Boltzmann equation in PET-MAD, on a structure that the potential relaxed and DFT didn't gives Ge3Te2Se [Cmc21] (temperature: 300) a coherence fraction κC/κL at room temperature (MLIP, BTE) of 4.52 %, a relative contribution of four-phonon processes to the scattering of heat-carrying modes at room temperature, from the Boltzmann transport equation with a machine-learned potential of 7.9 %, a MLIP-BTE mean free path Λ50 at 50% thermal conductivity accumulation at room temperature of 25.7 nm, a BTE-calculated a-axis lattice thermal conductivity κL at room temperature using a machine learning potential (MLP) of 4.60 W/(m·K), a lattice thermal conductivity along the b axis at room temperature from the Boltzmann transport equation with a machine-learning potential of 0.58 W/(m·K) and a κph ∥ c (300 K, BTE, ML potential) of 2.12 W/(m·K).

DFT-r2SCAN predicts that the (30-31) face of W3TaC4 [P-6m2] has a specific surface energy of 3.53 J/m².

the Bethe-Salpeter equation for an X-ray absorption spectrum (on r²SCAN's bands) gives NO3SBF4 [P-1] (element: N) a Bethe–Salpeter N 1s photoabsorption cross section at the lowest-energy peak of 17.09 Mb.

r²SCAN+U gives Mn7Ti2O18 [C2/m] (remark: the magnetic order is undecided) a highest magnetic moment on any atom of 2.64 μ_B, a saturation magnetisation μ_0M_s of 0.64 T and an energy by which FM order is favored over the best competing order of -8 meV per magnetic atom.

DFT-HSE06 predicts that Be5CN2 [P63mc] has an E_form of -0.75 eV/atom.

r²SCAN+rVV10 predicts that sulvanite VCu3S4 has an E_form of -0.70 eV/atom.

DFT-r2SCAN gives GdFe3O6 [Pnma] a mean atomic volume of 11.0 Å³/atom.

DFT-HSE06 predicts that Ti2Sr5N6 [C2/c] has a BTE-calculated κ_latt in the direction of easiest heat flow at room temperature (DFT-HSE06) of 1.95 W/(m·K).